compound	space group	system	functional	remark	result
amorphous LaAlO3	-	reaction La-O + NH3 → La-NH2 + H-O of one molecule with one La-O bond, at one 2.59 Å bond picked as typical, with the attacked La bonded to 7 O, and the leaving O to 1 Al and 3 La at angles of 92°, 99° and 102° to the bond	rev-vdW-DF2 on r2SCAN+rVV10 geometries	barely checked against measurements; a learned potential made the glass; other bonds change too; probably about 0.2 eV too low, to judge by coupled cluster on molecules; the search is unsure in glasses with a metal; a higher saddle may lie on the way	transition-state energy relative to the gas-phase molecule and pristine glass 1.96 eV; activation barrier ΔE‡ referenced to the molecule's most stable precursor state at the bond 1.55 eV
amorphous HfO₂ with no terminating surface groups	-	reaction MoO2Cl2 → MoO2Cl* + Cl*, in-plane cell area 1.19 nm²	HSE06-D3(BJ)//r2SCAN+rVV10	not checked against measurements; one patch of a glass that a learned potential made; the path is probably at a poor site	reaction energy from the separated reactants to the adsorbed products -3.00 eV
the reaction MoO(NH)(OH)* → MoO(H2O)N* on Mo/N-terminated β-Mo2N(001)	-	-	optB88-vdW//rev-vdW-DF2	the same calculation in rev-vdW-DF2 missed its lab check	barrier height from the adsorbed reactant to the transition state 1.69 eV
the aqueous cleavage of the Si-Si bond of SiH2(SiH3)-SiH3 (a cluster model of silicon) by H2F3⁻	-	3 further explicit waters, etchant at 1 mol/L, associative path	r2SCAN-D4/SMD//B3LYP-D4	this method missed its lab check; the change with temperature is unreliable	log10 of the pseudo-first-order Eyring rate constant per bond in s⁻¹ at 80 °C and 1 mol/L etchant -2.9
half-Heusler MgCuBi	#216	after r2SCAN structural relaxation	PBEsol + Boltzmann transport with a constant mean free path	not checked against measurements	orbital contribution to the transverse MR ratio (3-axis avg., B·λ = 100 T·nm) 1.8 %; orbital contribution to the transverse MR ratio (3-axis avg., B·λ = 1000 T·nm) 58 %; three-axis-averaged longitudinal orbital magnetoresistance at Bλ = 100 T·nm 1.7 %; three-axis-averaged longitudinal orbital magnetoresistance at Bλ = 1000 T·nm 24 %
SiI₄ adsorbed on the clean α-Al₂O₃(0001) surface	-	coverage 0.73 per nm², reacted: split into SiI3 (on Al and O) and I (on Al), 1 I-Si bond opened	RPBE-D3//r2SCAN+rVV10	not checked against measurements; other products may be lower	reactive adsorption energy from the gas (negative if exothermic) -3.12 eV
indium gallium oxide (amorphous, 2 In per 1 Ga)	-	O atom (bonded to 2 In and 1 Ga; 3.35 Å from the defect) at an O vacancy holding one H (charge -1; as H on metal; the missing O was bonded to 3 In and 1 Ga; nearest metals In at 1.7 Å, Ga at 2.2 Å, In at 2.2 Å, Ga at 2.5 Å and Ga at 3.5 Å)	LAK on r2SCAN geometries	such values missed their lab check; a learned potential made the glass; metals trap two of the electrons, and in HSE06 such forms are almost never as stable as charge +1	¹⁷O quadrupolar coupling constant C_Q 4.30 MHz
Si2ON2	Cmc21	Ba on Si's site	r2SCAN with HSE06 band edges	such peaks were too low in GaN	PL peak position for radiative electron capture by the -1 charge state 2.42 eV
gas-phase dissociative electron attachment e⁻ + SiCl3(OMe) → SiCl3 + OCH3⁻	-	-	r2SCAN-D4//ωB97X-D3(BJ)	not checked against measurements	thermodynamic threshold (T = 0 K) 3.27 eV
gas-phase SiH₄ activation by RhCl(CO)₂ through oxidative addition to yield RhH(SiH₃)Cl(CO)₂	-	-	ωB97M-V//ωB97X-D3(BJ)	-	Eckart κ(T) for the highest transition state at T = 100 °C 1; Eckart κ(T) for the highest transition state at T = 200 °C 1; Eckart κ(T) for the highest transition state at T = 300 °C 1; Eckart κ(T) for the highest transition state at T = 400 °C 1
the aqueous cleavage of the In-Sb bond of In(OH)2(H2O)-SbH2 (a cluster model of InSb) by water	-	3 further explicit waters, in pure water, hydrolysis	ωB97M-V/C-PCM//B3LYP-D4	this method missed its lab check; the change with temperature is unreliable; the metal has fewer neighbors than in many solids, so may react far more easily than its film; the metal may hold too few waters; ωB97M-V's barriers on metals are below measured ones	log10 of the Eyring rate constant per bond (s⁻¹) in pure water at 80 °C -9.2; log10 of the Eyring rate constant per bond (s⁻¹) in pure water at 160 °C -6.4
SiBr₂ adsorbed on the Si-terminated C54-TiSi₂(111) surface precovered with 17.6 Si atoms/nm²	-	slab cell with a surface area of 1.36 nm²	rev-vdW-DF2	the surface itself rearranges; the layer rearranges into a lower form than its reference; the layer has a lower arrangement that the search missed; the search may have missed a lower arrangement of the layer	net Bader charge of the adsorbate -0.20 e; Δφ on adsorption 0.33 eV; largest harmonic frequency of the adsorbed species 409 1/cm